Calculations on the (10-10) surface of CaY2Ag6 (P6/mmm) (14.0 Å film) with r2SCAN+SOC yield a vacuum work function of 3.82 eV.

With DFT-r2SCAN, we obtain for the Ga4NiCo2Ir (10-10) surface (No. 166) (4.7 Å thick film) a ⟨dNN⟩ of 2.438 Å, a slab thickness between the outermost nuclei of 3.499 Å and a minimum nearest-neighbour distance of 2.391 Å.